pyrite-type PbO2 (Pa-3) | Boltzmann equation in r2SCAN | Wigner coherence term as a fraction of the total lattice thermal conductivity at 300 K (r2SCAN, Boltzmann transport): 8.00 % | mean fractional phonon linewidth at T = 300 K from r²SCAN Boltzmann transport calculations: 2.80 %
ScGe₃Te₆ (P1̄) | r2SCAN+rVV10 | total magnetic moment per atom: 0.00 μB/atom
Zn(IO₃)₂·H₂O (P2₁/c) | r2SCAN0 | calculated minimum direct band gap: 6.30 eV | density: 4.44 g/cm³ | energy above the lowest-energy combination of other phases: 27 meV/atom
Ca₂La₂MgTi₃O₁₂ (P1) | r2SCAN+rVV10 | K_0: 171 GPa
Na₂Zn₃F₈ (C2/m) | HSE06 | calculated electronic band gap: 6.73 eV
Sc₄Hf₃O₁₂ (P1̄) | HSE06 | calculated electronic band gap: 5.99 eV
MnFeAl (P63/mmc) | r2SCAN | calculated electronic band gap: 0.00 eV
V5Si3 (I4/mcm), (321) surface | r2SCAN | E_vac − E_F: 4.22 eV